Simulation summary

Task: estimate the Boltzmann equation in PET-MAD, on a structure that the potential relaxed and DFT didn't result for K$_4$GeTe$_4$ [#218] (temperature: 300).
Answer: average κ$_L$ at 300 K (MLIP, BTE) 0.45 W m⁻¹ K⁻¹, lattice contribution to the thermal conductivity at 300 K, maximum over all directions (Boltzmann transport, machine-learnt potential) 0.45 W m⁻¹ K⁻¹, smallest eigenvalue of κ$_{lat}$ (ML potential, phonon BTE, T = 300 K) 0.45 W m⁻¹ K⁻¹, ratio of largest to smallest principal lattice thermal conductivity at 300 K from the phonon Boltzmann equation with a machine-learnt potential 1.00, orientation-averaged phonon thermal conductivity at 300 K excluding phonon-isotope scattering (BTE with MLIP force constants) 0.45 W m⁻¹ K⁻¹ and mean ratio of phonon linewidth to phonon frequency at 300 K from the Boltzmann equation with MLIP force constants 4.86 %

Q: What does Boltzmann equation in PET-MAD, on a structure that the potential relaxed and DFT didn't give for CsInSe$_2$ [#61] (temperature: 300)?
A: The average κ$_L$ at 300 K (MLIP, BTE) is 0.37 W m⁻¹ K⁻¹, the lattice contribution to the thermal conductivity at 300 K, maximum over all directions (Boltzmann transport, machine-learnt potential) is 0.50 W m⁻¹ K⁻¹, the smallest eigenvalue of κ$_{lat}$ (ML potential, phonon BTE, T = 300 K) is 0.26 W m⁻¹ K⁻¹, the ratio of largest to smallest principal lattice thermal conductivity at 300 K from the phonon Boltzmann equation with a machine-learnt potential is 1.93, the orientation-averaged phonon thermal conductivity at 300 K excluding phonon-isotope scattering (BTE with MLIP force constants) is 0.37 W m⁻¹ K⁻¹ and the mean ratio of phonon linewidth to phonon frequency at 300 K from the Boltzmann equation with MLIP force constants is 5.15 %.

Q: What does Boltzmann equation in PET-MAD, on a structure that the potential relaxed and DFT didn't give for NaAlBiSb$_3$ [#62] (temperature: 300)?
A: The average κ$_L$ at 300 K (MLIP, BTE) is 0.54 W m⁻¹ K⁻¹, the lattice contribution to the thermal conductivity at 300 K, maximum over all directions (Boltzmann transport, machine-learnt potential) is 0.96 W m⁻¹ K⁻¹, the smallest eigenvalue of κ$_{lat}$ (ML potential, phonon BTE, T = 300 K) is 0.30 W m⁻¹ K⁻¹, the ratio of largest to smallest principal lattice thermal conductivity at 300 K from the phonon Boltzmann equation with a machine-learnt potential is 3.24, the orientation-averaged phonon thermal conductivity at 300 K excluding phonon-isotope scattering (BTE with MLIP force constants) is 0.54 W m⁻¹ K⁻¹ and the mean ratio of phonon linewidth to phonon frequency at 300 K from the Boltzmann equation with MLIP force constants is 5.01 %.

Q: What does Boltzmann equation in PET-MAD, on a structure that the potential relaxed and DFT didn't give for ZnSe [#216] (temperature: 300)?
A: The average κ$_L$ at 300 K (MLIP, BTE) is 21.61 W m⁻¹ K⁻¹, the lattice contribution to the thermal conductivity at 300 K, maximum over all directions (Boltzmann transport, machine-learnt potential) is 21.61 W m⁻¹ K⁻¹, the smallest eigenvalue of κ$_{lat}$ (ML potential, phonon BTE, T = 300 K) is 21.61 W m⁻¹ K⁻¹, the ratio of largest to smallest principal lattice thermal conductivity at 300 K from the phonon Boltzmann equation with a machine-learnt potential is 1.00, the orientation-averaged phonon thermal conductivity at 300 K excluding phonon-isotope scattering (BTE with MLIP force constants) is 22.99 W m⁻¹ K⁻¹ and the mean ratio of phonon linewidth to phonon frequency at 300 K from the Boltzmann equation with MLIP force constants is 0.89 %.
As measured, it has a thermal conductivity of 18 W/(m K) (polycrystal, CVD).

Task: estimate the Boltzmann equation in PET-MAD, on a structure that the potential relaxed and DFT didn't result for Mo$_3$Ga$_2$As$_8$ [#187] (temperature: 300).
Answer: average κ$_L$ at 300 K (MLIP, BTE) 10.08 W m⁻¹ K⁻¹, lattice contribution to the thermal conductivity at 300 K, maximum over all directions (Boltzmann transport, machine-learnt potential) 12.03 W m⁻¹ K⁻¹, smallest eigenvalue of κ$_{lat}$ (ML potential, phonon BTE, T = 300 K) 6.19 W m⁻¹ K⁻¹, ratio of largest to smallest principal lattice thermal conductivity at 300 K from the phonon Boltzmann equation with a machine-learnt potential 1.94, orientation-averaged phonon thermal conductivity at 300 K excluding phonon-isotope scattering (BTE with MLIP force constants) 10.26 W m⁻¹ K⁻¹ and mean ratio of phonon linewidth to phonon frequency at 300 K from the Boltzmann equation with MLIP force constants 0.78 %

Q: What does Boltzmann equation in PET-MAD, on a structure that the potential relaxed and DFT didn't give for Rb2NaTlZn6O8 [P21] (temperature: 300)?
A: The average κ$_L$ at 300 K (MLIP, BTE) is 1.04 W m⁻¹ K⁻¹, the lattice contribution to the thermal conductivity at 300 K, maximum over all directions (Boltzmann transport, machine-learnt potential) is 1.29 W m⁻¹ K⁻¹, the smallest eigenvalue of κ$_{lat}$ (ML potential, phonon BTE, T = 300 K) is 0.81 W m⁻¹ K⁻¹, the ratio of largest to smallest principal lattice thermal conductivity at 300 K from the phonon Boltzmann equation with a machine-learnt potential is 1.59, the orientation-averaged phonon thermal conductivity at 300 K excluding phonon-isotope scattering (BTE with MLIP force constants) is 1.05 W m⁻¹ K⁻¹ and the mean ratio of phonon linewidth to phonon frequency at 300 K from the Boltzmann equation with MLIP force constants is 3.81 %.

Q: What does Boltzmann equation in PET-MAD, on a structure that the potential relaxed and DFT didn't give for RbZnAuTe$_2$ [#57] (temperature: 300)?
A: The average κ$_L$ at 300 K (MLIP, BTE) is 0.40 W m⁻¹ K⁻¹, the lattice contribution to the thermal conductivity at 300 K, maximum over all directions (Boltzmann transport, machine-learnt potential) is 0.53 W m⁻¹ K⁻¹, the smallest eigenvalue of κ$_{lat}$ (ML potential, phonon BTE, T = 300 K) is 0.23 W m⁻¹ K⁻¹, the ratio of largest to smallest principal lattice thermal conductivity at 300 K from the phonon Boltzmann equation with a machine-learnt potential is 2.25, the orientation-averaged phonon thermal conductivity at 300 K excluding phonon-isotope scattering (BTE with MLIP force constants) is 0.40 W m⁻¹ K⁻¹ and the mean ratio of phonon linewidth to phonon frequency at 300 K from the Boltzmann equation with MLIP force constants is 6.38 %.

Task: estimate the Boltzmann equation in PET-MAD, on a structure that the potential relaxed and DFT didn't result for Mg$_4$GeW$_2$O$_{12}$ [#148] (temperature: 300).
Answer: average κ$_L$ at 300 K (MLIP, BTE) 7.15 W m⁻¹ K⁻¹, lattice contribution to the thermal conductivity at 300 K, maximum over all directions (Boltzmann transport, machine-learnt potential) 7.68 W m⁻¹ K⁻¹, smallest eigenvalue of κ$_{lat}$ (ML potential, phonon BTE, T = 300 K) 6.09 W m⁻¹ K⁻¹, ratio of largest to smallest principal lattice thermal conductivity at 300 K from the phonon Boltzmann equation with a machine-learnt potential 1.26, orientation-averaged phonon thermal conductivity at 300 K excluding phonon-isotope scattering (BTE with MLIP force constants) 7.20 W m⁻¹ K⁻¹ and mean ratio of phonon linewidth to phonon frequency at 300 K from the Boltzmann equation with MLIP force constants 1.85 %